DFT results

H interstitial in amorphous In-Ga-Zn-O (In:Ga:Zn = 1:3:2), 168-atom model no. 5 by HISS (remark: a learned potential made the glass; the activation energy is too high, to judge by measurements; the highest saddle's energy is only estimated) -> long-range migration barrier from the deepest site (charge +1) 1.56 eV
PhSH adsorbed on β-Si3N4(0001) with 6.0 F and 6.0 NH per nm², coverage 0.67 per nm², intact by r²SCAN+rVV10 -> deformation energy of the surface 0.01 eV, deformation energy of the adsorbate 0.00 eV, interaction energy of the deformed adsorbate and surface -0.56 eV, nonlocal dispersion term of the adsorption energy -0.33 eV
ZnO (P63mc) with Si on 2.78% of the Zn sites (1.2×10²¹ cm⁻³), periodic array of neutral dopants, at the undoped r2SCAN lattice, no spin-orbit coupling by HSE06 on r²SCAN geometries (remark: this method missed its lab check) -> rise of the absorption edge (undoped host with as many electrons in rigid bands) 1.887 eV, optical effective mass (undoped host with as many electrons in rigid bands) 0.533 m_e, unscreened plasma energy (undoped host with as many electrons in rigid bands) 2.47 eV
hydroxylated α-cristobalite SiO2(101) (4.9 OH/nm², single silanols), etch step (*O)3SiF + SF4(g) → (*O)2SiF2 + *OSF3 (SF4 breaking the Si-O back bond), 1.63 nm² supercell by r²SCAN+rVV10 -> length of the new Si-F bond in the product 1.58 Å, length of the new O-S bond in the product 1.73 Å
the gas-phase ligand exchange ScCl3 + SiH2I2 → ScCl2I + SiH2ClI by r²SCAN-D4//ωB97X-D3(BJ) (remark: not checked against measurements) -> reaction enthalpy at 298 K -2.8 kJ/mol
TiSi2 in Cmcm, free-standing 0.55 nm diameter [001] nanowire, 6 atoms per repeat, as Ti2Si4 by PBEsol on rescaled r²SCAN geometries -> largest atomic magnetic moment 0.60 μB, lowest atomic magnetic moment (negative if opposed to the largest) -0.01 μB, net sum of the atomic magnetic moments (per 6-atom cell) 1.16 μB
reaction of NH2OH with Si(OH)4 in water to give Si(OH)3(ONH2) and H2O, 1 M undissociated species in pure water, implicit solvent only by LC-ωPBE-D3(BJ)/SMD//B3LYP-D4 (remark: checked against only a few measurements) -> Gibbs energy of reaction at 25 °C 15.7 kJ/mol
amorphous HfO2 with 6.7 OH per nm², reaction O-[C4H12NSi]* + Hf(NMe2)4 → O-Hf(NMe2)3* + [C4H12NSi]NMe2 (Hf(NMe2)4 = tetrakis(dimethylamido)hafnium) at a full inhibitor layer of bis(dimethylamino)dimethylsilane (bound by SiMe2(NMe2)2 + H* → SiC4H12N* + C2H7N; 1.7 per nm²), 1.19 nm² cell by r²SCAN+rVV10 (remark: an unconfirmed saddle; one patch of a glass that a learned potential made; other bonds change too) -> Bader charge of the reacting O atom at the transition state -1.59 e, Bader charge of the reacting Si atom at the transition state 3.03 e, Bader charge of the reacting Hf atom at the transition state 2.48 e, Bader charge of the reacting N atom at the transition state -1.24 e
MoCl on C-precovered Mo(110) (5.3 C/nm²), 1.12 nm² surface supercell by r²SCAN+rVV10//rev-vdW-DF2 (remark: the same calculation in rev-vdW-DF2 missed its lab check on clean surfaces; the surface itself rearranges; the layer rearranges into a higher form than its reference, and a lower one may exist; the layer has a lower arrangement that the search missed) -> formation energy (against Mo(s), HCl(g) and H2(g)) -1.91 eV, change in adsorption energy from the clean surface (positive if weaker) -1.10 eV
perovskite SrTiO3 with 4 Ba for Sr in 8 formula units, one quasi-random cell, (001) film at +3% biaxial strain, space group Ama2 by r²SCAN+rVV10 (remark: not checked against measurements; for one orientation of the dopants) -> share of O in the valence band edge 0.99, share of Ti in the conduction band edge 0.91, share of O in the conduction band edge 0.07
gaseous SbPh3 by PBE0-D3(BJ) -> Sb-C distance (centre to ligand) 2.146 Å, intrinsic atomic orbital charge on the central Sb 0.72 e, Bader charge on the central Sb 1.14 e
TiN (100), bare, reaction MoOF4 → MoOF3* + F* at a full inhibitor layer of acetylacetone (enol) (bound by Hacac → C5H7O2* + ½ H2; 3.4 per nm²), less one molecule per cell,, A = 1.78 nm², P = 10 Pa by transition-state theory on r²SCAN+rVV10 (remark: not checked against measurements; its electronic state is in doubt; with estimated vibrations) -> log10 of the reaction probability per collision (400 °C) 0.0
the gas-phase reaction MoOCl4 + Si(OH)2(OSiH3)2 → MoO(OSi(OH)(OSiH3)2)Cl3 + HCl, second reactant: a molecular model of a geminal silanol; surface modeled: silica by transition-state theory with Eckart tunneling on ωB97M-V//ωB97X-D3(BJ) (remark: not checked against measurements) -> log10 of the reaction probability per collision (100 °C, high-pressure limit) -8.0, log10 of the reaction probability per collision (200 °C, high-pressure limit) -7.8, log10 of the reaction probability per collision (300 °C, high-pressure limit) -7.7, log10 of the reaction probability per collision (400 °C, high-pressure limit) -7.6
gaseous AlMe2(NSi2H6), name: (disilylamido)dimethylaluminium by B2GP-PLYP-D3(BJ)//ωB97X-D3(BJ) -> vertical ionization energy 9.63 eV
GB diffusion of O in the Σ5 (310)[001] symmetric tilt GB of fcc Cu by r2SCAN (remark: this method missed its lab check) -> energy of the substitutional O above the most stable state of O there 0.21 eV, energy of the interstitial O above the most stable state of O there 0.00 eV
Pca2₁ Hf0.5Zr0.5O2 with 3.12% Ca on cation sites, compensated by vacancies on 1.56% of O sites, film orientation (001), biaxial strain +1%, alloy model: one Zr16Hf15CaO63 SQS, domain state: single, tensor axes: 1 = long axis, 3 = P direction from the fluorite reference by LDA (remark: not checked against measurements) -> elastic constant C11 363 GPa, elastic constant C22 383 GPa, elastic constant C33 366 GPa, elastic constant C23 126 GPa, elastic constant C13 120 GPa, elastic constant C12 140 GPa
amorphous InGaZnO4 with an OH coverage of 6.9 nm⁻², etch step *Ga + *OH + HCl(g) → *Ga-Cl + H2O(g) (HCl turning OH into H2O, with its Cl going to Ga), surface unit cell of 1.16 nm² by RPBE//r²SCAN+rVV10 (remark: not checked against measurements; one patch of a glass that a learned potential made; the surface is metastable, as it has a lower form) -> adsorption energy before reaction (negative if bound) -0.04 eV, reaction energy (from the separated reactants to the separated products) -0.83 eV, reaction energy (from the separated reactants to the adsorbed products, before desorption) -0.84 eV, desorption energy of the gaseous product 0.01 eV
a-InGaZnO (In:Ga:Zn = 2:1:2), O atom (neighbours Zn at 1.97 Å (which has 4 O), In at 2.11 Å (6 O), In at 2.22 Å (5 O), In at 2.34 Å (6 O); 2.72 Å from the defect) at an O vacancy holding one H (charge +1; as H on metal; the missing O was bonded to 2 In and 2 Zn; nearest metals Zn at 1.8 Å, Zn at 1.9 Å, In at 2.2 Å, In at 2.6 Å and Ga at 3.4 Å) by r²SCAN ΔSCF (remark: not checked against measurements; a learned potential made the glass; without the cell's charged background, about 0.2 eV higher per unit of positive charge) -> core-level O 1s binding-energy shift (relative to its element's mean in the defect-free film) 0.26 eV
the reaction Ru(CO)4(g) + 2 [Al(CH3)2Cl]2(g) → RuAl2(s) + 2 Al(CH3)Cl2(g) + 4 CO(g) + 6 CH3(g) by CCSD(T) with measured sublimation enthalpies and rev-vdW-DF2's formation energy of the solid -> reaction enthalpy at 298 K 11.63 eV
gaseous SiBr2(CH3)2 by PBE0-D3(BJ) -> C-H distance 1.09 Å, Si-C distance 1.85 Å, Si-Br distance 2.23 Å
reactant complex of the gas-phase abstraction Ru(PhEt)(chd) + H → Ru(cyclo[C(CHCH3)CHCHCHCHCH])(chd) + H2, doublet; PhEt: ethylbenzene, chd: 1,3-cyclohexadiene by ωB97X-D3(BJ) -> entropy at 298 K and 1 bar relative to the separated reactants -97.9 J/(mol K), Ru-H distance (additional bond between the two reactants) 1.62 Å, Ru-H Mayer bond order (additional bond between the two reactants) 0.83, total Hirshfeld charge on the first reactant's atoms 0.10 e, net spin population on the first reactant's atoms 0.93
bare W(110), Si atom (in C6H15NSi; bonded to 2 H and N, and to 3 W of the surface) of reacted SiH3(NiPr2) (split into C6H16NSi (on W) and H (on W)), coverage 0.88 per nm² by r²SCAN on r²SCAN+rVV10 geometries (remark: other products may be lower) -> Bader charge of Si (ground state) 1.85 e, Bader charge of Si (with the core hole, counting its charge) 0.90 e, adsorbate's gain of Bader electrons with the core hole (which overstates the charge transfer) 1.24
HfO2 in the polar orthorhombic Pca2_1 structure doped with Sn at 3.12% of cation sites and containing uncompensated O vacancies at 3.12% of O sites, fully relaxed at zero stress, one Hf31SnO62 special quasirandom structure, uniform switching path that exchanges the polar and spacer layers by LDA (remark: not checked against measurements; another path to the same state is lower) -> switching barrier 133.0 meV per formula unit
TiCl4 on an isolated monolayer of WSe2, molecular adsorbate, areal density 0.66 nm⁻² by HSE06-D3//r²SCAN+rVV10 (remark: not checked against measurements) -> adsorption energy (negative if bound) -0.77 eV